* c-boron nitride, substitutional Cu impurity at the B site, defect charge of -2: r²SCAN (remark: such values missed their lab check, which had only other elements) initial-state E_B(defective) − E_B(pristine) for B 1s, averaged over 12 atoms 2.6 Å from the defect center -1.48 eV